DFT results

[r2SCAN] Ni3Si4 (R-3m, no. 166), nickel self-interstitial (Ni_{i}): binding energy for single-Ni insertion = 0.85 eV, relaxation volume Ω_rel of an interstitial nickel atom = 8.0 Å3, net cell magnetic moment change ΔM for one added Ni atom = 0.00 μ_B
[r2SCAN] sodalite-type Ca4Al6O13: ρ = 2.59 g cm⁻³, energy relative to competing phases = 38 meV per atom, E_coh = 6.19 eV/atom; vs measured: density 2.5 g/cm³ (sodalite type, single crystal, directly measured density)
[r2SCAN] Ca4Bi2O9 (P-3c1): r2SCAN high-frequency relative permittivity = 4.05
[HSE06+D3] CdGa4Sb4Se (R3m, no. 160): calculated bandgap energy = 0.95 eV
[r2SCAN] ZnGa2GeN4 (I-42m, no. 121): incompressibility = 193 GPa
[the study of adsorption in HSE06 (starting from r²SCAN's structures)] (110) chalcopyrite BeGeP2 surface: oxygen adsorption energy calculated with the HSE06 hybrid functional = -0.07 eV, sulfur adsorption energy calculated with the HSE06 hybrid functional = -0.18 eV, HSE06 adsorption energy difference ΔE_O* − ΔE_S* = 0.11 eV
[r2SCAN] ZrMnFe (Amm2, no. 38): magnetic moment per atom = 0.97 μB/atom
[r2SCAN] PrMnSi2 (Cmcm), interstitial N (remark: 4f moments left out): binding energy for single-N insertion = -0.19 eV, relaxation volume Ω_rel of an interstitial nitrogen atom = 8.6 Å3, net cell magnetic moment change ΔM for one added N atom = 0.45 μ_B
[r2SCAN] perovskite SrBiO3: Wulff shape elongation = 1.01, flatness of the Wulff construction = 1.02, surface area fraction of the dominant form on the equilibrium crystal shape = 28 %, average surface energy γ_avg of the Wulff particle = 0.72 J/m^2, E_f of a 5 nm nanoparticle = -1.907 eV/atom, sphericity of the Wulff shape = 0.94
[r²SCAN, against HSE06's band edges] Cu2GeO3 (Cc, no. 9), yttrium-on-germanium substitution (YGe): acceptor level position above Ev = 0.61 eV, energy separation between the deepest defect level and the nearest band edge = 0.61 eV, defect-related photoluminescence (PL) peak energy = 0.73 eV, defect capture barrier Eb (classical) = 0.64 eV
[r2SCAN] Zr5C4 (R-3m, no. 166): ρ = 6.38 g cm⁻³, energy relative to competing phases = 51 meV per atom, E_coh = 7.44 eV/atom, density of states at the Fermi level = 0.36 per eV per atom
[r2SCAN] Ba3SnO4 (P2_1/c, no. 14): calculated bandgap energy = 2.86 eV
[r2SCAN] cuprite-type Ag2O, no spin: ΔHf = -0.15 eV/atom; vs measured: Ag2O (Pn-3m): formation enthalpy -31.05 kJ/mol (298.15 K)
[HSE06] BaSrZnS3 (Pnma, no. 62): ΔHf = -1.85 eV/atom
[r²SCAN+rVV10] ScTiP (Pnma, no. 62): calculated bandgap energy = 0.00 eV
[r2SCAN] La7PdNb24O72 (P1, no. 1): cell volume per atom = 14.0 Å³ per atom